First-principles data

Crystal; Symmetry; Case; Method; Remark; Result
AgCu2In5; Cm; -1.6% biaxial strain parallel to (001); DFT-r2SCAN; -; "largest Ag–ligand distance in the first coordination shell 3.111 angstrom; strain along the (001) plane normal 3.274 %"
Ag5Sn2; P-1; +0.8% biaxial strain in the (010) plane; DFT-r2SCAN; -; "largest Ag–ligand distance in the first coordination shell 3.193 angstrom; strain along the (010) plane normal -1.013 %"
ordered Ba1.5Ca0.5Ag2SeTeF2; I4mm; +2.4% biaxial strain parallel to (001); DFT-HSE06; doubtful: two programs disagree under PBEsol; largest Ag–ligand distance in the first coordination shell 3.265 angstrom
NiPtAg4Cu10; Pm; uniaxial strain ∥ [001]: -1.5%; DFT-r2SCAN; -; "largest Ag–ligand distance in the first coordination shell 2.874 angstrom; average lateral strain 0.461 %"